Calculated properties

Task: estimate the GFN1-xTB (tight binding) result for Ga3P2As (P3m1, No. 156).
Answer: atomic volume 23.0 Å³/atom

Task: estimate the MACE-MPA-0 (machine-learned potential) result for Al2AsSb (Cm, No. 8) (Cm order with 50% unlike pairs).
Answer: shear modulus (VRH average) 27.75 GPa, VRH-averaged elastic modulus E 72.22 GPa, highest zone-center phonon frequency of the computed cell 331.5 cm^-1, total energy minus that of the Cm configuration in which 44% of pairs are unlike -0.267 meV per atom, Poisson's ratio (Voigt–Reuss–Hill average) 0.301 and Vickers hardness (empirical model) 4.191 GPa

Task: estimate the MEAM (force field) result for Co3Pd (P-3m1, No. 164) (+3% uniaxial strain along [0001]).
Answer: atomic volume 12.3 Å³/atom

Task: estimate the HSE06@PBE result for a 2D sheet of WMoS4 (+2% uniaxial strain along a shortest lattice vector, other dimensions held).
Answer: calculated band gap 2.28 eV